{"compound": "Al1 Ga1 O6 Sc2", "space_group": "Cm, #8", "system": "+1.2% biaxial strain in the (010) plane", "method": "rSCAN", "remark": "doubtful", "harmonic mean of the directional hole effective masses [m_0]": 2.525}